crystal	case	theory	remark	result
aluminum nitride	O–Ge defect pair (O_N–Ge_Al), charge -1, spin 1/2, about C1 symmetry, nucleus: Al with 4 N at 1.85 to 1.90 Å, 3.14 Å from the atom with the most spin	PBEsol on HSE06 geometries	this charge is never the stable one	²⁷Al quadrupolar coupling constant 3.35 MHz; Voronoi spin population of the atom 0.004 electrons
alpha-aluminium oxide	Ag interstitial (Ag_i), charge 0, spin 1/2, about C3 symmetry, nucleus: Al with 3 O at 1.78 Å and 1 Ag at 2.17 Å, with the most spin	hybrid DFT (HSE06)	this charge is never the stable one	²⁷Al quadrupolar coupling constant -18.4 MHz; electric field gradient asymmetry parameter 0.00; Voronoi spin population of the atom 0.314 electrons; s-projected spin magnetization within the atom's PAW sphere 0.134 electrons; PAW-sphere p spin population of the atom 0.091 electrons; d-projected spin magnetization within the atom's PAW sphere 0.005 electrons